Calculated properties

## Cd₂HgS₂Te in Imm2
Stillinger-Weber (force field) results
Voigt–Reuss–Hill shear modulus: 27.39 GPa
VRH Young's modulus: 70.42 GPa
Poisson's ratio (Hill): 0.285
polycrystalline P-wave velocity: 3.835 km s⁻¹
transverse acoustic velocity vT in polycrystalline form: 2.102 km s⁻¹
elastic Debye temperature θD: 231.0 K

## Pb₃SeTe₂ in P-3m1
r²SCAN+rVV10 results
Voigt–Reuss–Hill shear modulus: 27.99 GPa
VRH Young's modulus: 70.16 GPa
Poisson's ratio (Hill): 0.254

## Sr₄Ag₃Ga in Pmm2
PET-MAD-S 1.6 (machine-learned potential) results
Voigt–Reuss–Hill shear modulus: 14.92 GPa
VRH Young's modulus: 38.78 GPa
Poisson's ratio (Hill): 0.300
polycrystalline P-wave velocity: 3.263 km s⁻¹
transverse acoustic velocity vT in polycrystalline form: 1.744 km s⁻¹
elastic Debye temperature θD: 183.7 K

## Mg₂Cd₃S₅ in I-4m2, lattice fixed to that of Mg₂Cd₃Se₅
r2SCAN results
Voigt–Reuss–Hill shear modulus: 20.28 GPa
VRH Young's modulus: 50.19 GPa
second-order elastic constant C11: 63.58 GPa
second-order elastic constant C12: 9.34 GPa
second-order elastic constant C13: 23.11 GPa

## WTiTa₂O₈ in Cm
PET-OMat-S (machine-learned potential) results
Voigt–Reuss–Hill shear modulus: 53.25 GPa
VRH Young's modulus: 143.6 GPa
Poisson's ratio (Hill): 0.349
polycrystalline P-wave velocity: 5.591 km s⁻¹
transverse acoustic velocity vT in polycrystalline form: 2.694 km s⁻¹
elastic Debye temperature θD: 377.6 K

## Ga₄Y₃N₇ in R3m
PET-OMAD-S (machine-learned potential) results
Voigt–Reuss–Hill shear modulus: 25.34 GPa
VRH Young's modulus: 71.51 GPa
second-order elastic constant C11: 209.7 GPa
second-order elastic constant C12: 93.49 GPa
second-order elastic constant C13: 82.61 GPa
second-order elastic constant C33: 278.7 GPa

## AlMo₃ in Immm
EAM (force field) results
Voigt–Reuss–Hill shear modulus: 78.29 GPa
VRH Young's modulus: 203.3 GPa
Poisson's ratio (Hill): 0.298
polycrystalline P-wave velocity: 5.798 km s⁻¹
transverse acoustic velocity vT in polycrystalline form: 3.108 km s⁻¹
elastic Debye temperature θD: 409.0 K

## Al₅PAs₃Sb in Imm2, lattice fixed to that of Ga₅PAs₃Sb
PBEsol results
Voigt–Reuss–Hill shear modulus: 37.77 GPa
VRH Young's modulus: 96.83 GPa
Poisson's ratio (Hill): 0.282
polycrystalline P-wave velocity: 5.823 km s⁻¹
transverse acoustic velocity vT in polycrystalline form: 3.210 km s⁻¹

## FeCoNi₅ in R3m
EAM (force field) results
Voigt–Reuss–Hill shear modulus: 72.36 GPa
VRH Young's modulus: 189.9 GPa
second-order elastic constant C11: 299.0 GPa
second-order elastic constant C12: 117.9 GPa
second-order elastic constant C13: 89.69 GPa
second-order elastic constant C33: 322.7 GPa

## CuInW₂S₈ in C2/c
PET-MAD-S 1.6 (machine-learned potential) results
Voigt–Reuss–Hill shear modulus: 18.51 GPa
VRH Young's modulus: 46.95 GPa
Poisson's ratio (Hill): 0.269
polycrystalline P-wave velocity: 3.402 km s⁻¹
transverse acoustic velocity vT in polycrystalline form: 1.914 km s⁻¹
elastic Debye temperature θD: 226.3 K

## In₂Ga₃Al₂Sb₇ in R3m
PET-OMat-S (machine-learned potential) results
Voigt–Reuss–Hill shear modulus: 23.07 GPa
VRH Young's modulus: 58.30 GPa
second-order elastic constant C11: 74.70 GPa
second-order elastic constant C12: 25.85 GPa
second-order elastic constant C13: 21.13 GPa
second-order elastic constant C33: 84.43 GPa

## V5Pd2 in I4/mmm
PET-OMat-S (machine-learned potential) results
Voigt–Reuss–Hill shear modulus: 37.44 GPa
VRH Young's modulus: 104.7 GPa
second-order elastic constant C11: 224.7 GPa
second-order elastic constant C12: 146.7 GPa
second-order elastic constant C13: 144.9 GPa
second-order elastic constant C33: 216.0 GPa

## Ru₇Ir₃ in P-6m2
PET-OMat-S (machine-learned potential) results
Voigt–Reuss–Hill shear modulus: 170.3 GPa
VRH Young's modulus: 432.6 GPa
second-order elastic constant C11: 557.1 GPa
second-order elastic constant C12: 191.0 GPa
second-order elastic constant C13: 176.3 GPa
second-order elastic constant C33: 621.0 GPa

## Au₈Ag in I4/mmm
SevenNet-l3i5 (machine-learned potential) results
Voigt–Reuss–Hill shear modulus: 12.11 GPa
VRH Young's modulus: 35.23 GPa
second-order elastic constant C11: 146.0 GPa
second-order elastic constant C12: 121.8 GPa
second-order elastic constant C13: 122.5 GPa
second-order elastic constant C33: 145.9 GPa

## Hf₂VNi₃ in R-3m
PET-OMat-S (machine-learned potential) results
Voigt–Reuss–Hill shear modulus: 66.15 GPa
VRH Young's modulus: 173.8 GPa
second-order elastic constant C11: 264.2 GPa
second-order elastic constant C12: 86.25 GPa
second-order elastic constant C13: 110.2 GPa
second-order elastic constant C33: 258.7 GPa

## La₄Al₂O in I4/mmm
MACE-MPA-0 (machine-learned potential) results
Voigt–Reuss–Hill shear modulus: 23.90 GPa
VRH Young's modulus: 61.90 GPa
second-order elastic constant C11: 103.1 GPa
second-order elastic constant C12: 37.33 GPa
second-order elastic constant C13: 30.95 GPa
second-order elastic constant C33: 63.37 GPa